Calculated properties

We ran SCAN on Ge1 Sc2 Te4 [I-4m2] and found that its calculated largest spacing between adjacent energy levels near the Fermi level is 0.516 eV and its calculated E_LUMO − E_HOMO is 0.516 eV.
We ran GGA-PBE on a sheet of C1 Si1 and found that its ionization potential is 5.0 eV.
When La1 O8 Si2 Ta1 [I-4m2] is calculated with GGA-PBEsol (remark: without LO-TO splitting), the highest phonon wavenumber at q = 0 (without LO–TO splitting) is 1012 1/cm.
We ran r²SCAN on a neutral Mo vacancy in beta-MoB [Cmcm] (28-atom cell) and found that its density of states N(E) averaged over approximately EF ± 0.4 eV is 0.385 states/eV per atom.
We ran r²SCAN on InAlBi2 [Amm2] and found that its V/N is 28 Å³/atom.
When Sr4Al3GaSi4H4 [P3m1] is calculated with r²SCAN, the average electron effective mass is 0.26 m_e.
We ran PBE0@PBE on a (11-20) slab of ordered Ga₀.₅Al₀.₅N [P3m1] (4.7 Å thick layer) and found that its calculated direct gap Eg,dir is 3.571 eV.
We ran r²SCAN on a sheet of Al4 Ga1 In1 Se6 (remark: doubtful) and found that its ionization potential is 6.1 eV.
We ran GGA-PBEsol on a (1 1 0) slab of cubic BN (16.6 Å thick layer) and found that its calculated band gap is 2.4 eV. Measurements on bulk BN (cubic, F-43m) find a band gap of 6.0 eV (uncertainty 0.5 eV, X-ray emission spectra).
When P substituting for C (site 1 of 3) in a sheet of C3 Pb1 Si3 Sn1 (16.7% P doping) is calculated with PW91 (remark: doubtful), the work function Φ is 4.1 eV.
When ordered AlP₀.₂As₀.₈ [R3m] is calculated with MACE-MPA-0 (machine-learned potential), the bulk modulus is 87 GPa.
When a neutral W vacancy in C15 HfW₂ (W-rich limit, 24-atom supercell) is calculated with PET-OMat-S (machine-learned potential), the E_f is 3.4 eV.